Simulation summary

We ran r2SCAN+rVV10 on YOs4P12 (Im-3) and found that its formation energy is -0.67 eV per atom.